crystal & symmetry & system & functional & remark & result \\
\hline
monoclinic ZrO$_2$ & P2$_1$/c, #14 & Si$_\text{Zr}$ center, charge -1, spin 1/2, about C1 symmetry, nucleus: Si with 3 O at 1.66 to 1.69 Å, part of the defect and with the most spin & r²SCAN on HSE06 geometries & - & ∫(ρ↑ − ρ↓) dV over the atom's Voronoi cell 0.609 electrons \\
a free-standing (112) film of 3 cation layers cut from tetragonal (P42/nmc) Hf0.5Zr0.5O2 & - & indexed on a 3.6 × 3.6 × 5.2 Å cell, Hf and Zr in alternate planes, bare, held to its symmetry & r²SCAN+rVV10 & not checked against measurements; keeps its phase only while its symmetry is held; the k-mesh can miss a band edge & IP (average of both sides) 5.97 eV; electron affinity χ (two-surface average) 2.16 eV; theoretical energy band gap (counting any surface states) 3.81 eV \\
SiHOC(CH$_3$)(CHC(CH$_3$)(O))* → SiOC(CH$_3$)(CHC(CH$_3$)(O))* + H* on Ni/Si-terminated NiSi(111) & - & - & optB88-vdW//rev-vdW-DF2 & the same calculation in rev-vdW-DF2 missed its lab check; the saddle has no imaginary mode on a rigid slab; the saddle is mainly another motion than the bond's breaking & transition-state energy relative to the adsorbed reactant 0.71 eV \\
the reaction SiIN(C(CH3)(NCH3))(CH3)* → SiN(C(CH3)(NCH3))(CH3)* + I* on Si-terminated NiSi2(111) & - & - & optB88-vdW//rev-vdW-DF2 & not checked against measurements & ΔE of reaction with adsorbates at infinite separation -0.06 eV \\
the product complex of the gas-phase reaction Ti(N(CH3)2)4 + Si(NH2)4 → Ti(NHSi(NH2)3)(N(CH3)2)3 + HN(CH3)2 & - & singlet; second reactant: a molecular model of an amino group; surface modeled: silicon nitride & ωB97X-D3(BJ) & - & r(Ti–N) of the scissile bond 2.38 angstrom; Ti–N Mayer BO (bond cleaved in the reaction) 0.30; r(H–N) of the scissile bond 2.78 angstrom; H–N Mayer BO (bond cleaved in the reaction) 0.00; r_Ti–N (bond formed during the reaction) 1.97 angstrom; titanium-nitrogen bond order from Mayer analysis for the bond that the reaction forms 0.95 \\
cyclo[CH(CH$_2$CH$_3$)CH$_2$CH$_2$CH$_2$CH$_2$CH$_2$]* + * → cyclo[C(CH$_2$CH$_3$)CH$_2$CH$_2$CH$_2$CH$_2$CH$_2$]* + H* over Ru(0001) & - & - & r²SCAN+rVV10//rev-vdW-DF2 & the same calculation in rev-vdW-DF2 missed its lab check & transition-state energy relative to the adsorbed reactant 0.91 eV; transition-state level on the energy profile, with the gas-phase reactant as zero -0.25 eV \\
otherwise H-terminated Si(001)-2×1 & - & band of the antisymmetric C-H stretch of CH3 bonded to Ge (2 modes per cell) at the reacting site after the step SiH3CH3(g) → SiH3* + CH3* (at the two atoms of one dimer (bare Ge and bare Ge)), in-plane cell area of 2.4 nm² & r²SCAN+rVV10 & the product may have lower forms & avg. bond length (stretching bonds) 1.091 angstrom; longitudinal interatomic force constant (Cartesian IFC) of the bond 30.9 eV/Å² \\
SiH(NMe2)3 adsorbed on bare CoSi2(111), ending in a Si-Co-Si trilayer & - & coverage 0.91 per nm², reacted: split into SiC6H18N3 (on Co and Si) and H (on Co), 1 Si-H bond opened & vdW-DF2 & not checked against measurements; other products may be lower & ΔE$_{ads}$, reactive, from the gas phase (exothermic < 0) -0.60 eV \\
transition state 1 of the Si(OSiH$_3$)F$_2$-OSiH$_3$ + H$_2$PO$_4$⁻ reaction in water (Si–O scission, cluster model of SiO$_2$) & - & 3 further explicit waters, etchant at 1 mol/L, associative path; at this point: Si-O forms & B3LYP-D4/C-PCM & - & Si–O distance to the leaving group 1.612 angstrom; imaginary-mode frequency ν$_i$ (magnitude) 98 cm^-1; silicon–oxygen separation along the forming bond 2.395 angstrom; angle between the forming bond and the leaving-group bond 80 degrees \\
interstitial Cl in amorphous InGaZnO4 & - & at a site where it rests at charge -1 as a chloride ion, with Cl bonded to In at 2.58 Å, Fermi level at the conduction band minimum, against ½Cl2 & HSE06 (relaxed in HSE06) & a learned potential made the glass; not checked against measurements; one site in one model & defect formation energy E^f[X^q] for q = -1 -1.30 eV \\
gas-phase reaction Zr(OtBu)4 + HF → ZrF(OtBu)3 + tBuOH & - & - & transition-state theory on PBE0-D3(BJ) & not checked against measurements; the saddle lies below the separated products; the reactants first form a complex; the barrier from the reactants' complex may be much higher & log10 k$_{eff}$ (s⁻¹) per molecule at 100 Pa co-reactant pressure and 200 °C 5.7; log10 k$_{eff}$ (s⁻¹) per molecule at 100 Pa co-reactant pressure and 300 °C 4.8; log10 k$_{eff}$ (s⁻¹) per molecule at 100 Pa co-reactant pressure and 400 °C 4.2 \\
alpha-Si$_3$N$_4$ & P31c, #159 & Er$_\text{Si}$ center, 6c Wyckoff site, 4 N neighbors, mean distance 1.74 Å & DD-RSH-CAM & this method missed its lab check; 4f levels left out & transition level ε(+/−) measured from the VBM 2.22 eV; transition level ε(+/−) measured down from the CBM 5.03 eV \\
clean W(110) & - & reaction [C4H9O3P]H* + MoO2Cl2 → [C4H9O3P]MoOCl2(OH)* at a full inhibitor layer of butylphosphonic acid (bound by BuPO3H2 → PC4H10O3* + ½ H2; 5.4 per nm²), less one molecule per cell,, A = 1.48 nm² per cell & optB88-vdW//r²SCAN+rVV10 & not checked against measurements; other bonds change too; the reference layer relaxed to a lower form & ΔE$_{rxn}$ (separated reactants → adsorbed products) -2.41 eV \\
wz-GaN:Li,Zr with 12.5% Li and 25% Zr as percentages of all cation sites & - & no applied stress, one SQS realization with cell contents Ga$_{30}$Zr$_{12}$Li$_6$N$_{48}$ & DFT-PBEsol & not checked against measurements & static dielectric constant perpendicular to c at fixed strain 12.10; clamped static relative permittivity along the c axis 20.45 \\
TiO$_2$ in the amorphous state & - & one Ne atom & transition-state theory on rev-vdW-DF2 on r²SCAN+rVV10 geometries & not checked against measurements; a learned potential made the glass; uncertain by an order of magnitude or more; a real film may be far more permeable; in some cells the barrier is only a lower bound for its path, or the top is approximate, as no saddle converged & log10 of the permeation coefficient in mol/(m·s·Pa) (low-pressure limit, 25 °C, median of 5 cells) -50.2; log10 of the permeation coefficient in mol/(m·s·Pa) (low-pressure limit, 200 °C, median of 5 cells) -36.7; log10 of the permeation coefficient in mol/(m·s·Pa) (low-pressure limit, 400 °C, median of 5 cells) -29.9 \\
zinc-blende InSb & F-43m & Si on In's site & r²SCAN+rVV10 with HSE06 band edges + a hydrogenic model with r²SCAN's band mass & an unsure finite-size correction; spin-orbit coupling matters here, and is left out; this method missed its lab check & transition level ε(+/0) measured from the VBM 0.36 eV; transition level ε(+/0) measured down from the CBM 0.00 eV \\